First-principles data

Compound, Symmetry, Method, Result
monoclinic IrSnSe, "P21/c, #14", DFT (PBEsol), formation energy -0.44 eV per atom
rhombohedral NaHSe, "R3m, #160", hybrid DFT (HSE06), volume per atom 19.7 Å³ per atom